Simulation summary

compound; symmetry; case; theory; remark; a_iso(¹⁷O) [MHz]; anisotropic ¹⁷O hyperfine coupling constant b (A∥ = a + 2b) [MHz]
monoclinic HfO2; P21/c; N on O's site next to Y on Hf's site, charge -1, spin 1/2, on the O site with 4 Hf at a mean 2.20 Å, about C1 symmetry, nucleus: O with 4 Hf at 2.12 to 2.30 Å, 2.6 Å from the atom with the most spin; r2SCAN on HSE06 geometries; "this charge is never the stable one; in a test radical the isotropic part was over 25% off the all-electron value"; -14.8; -6.02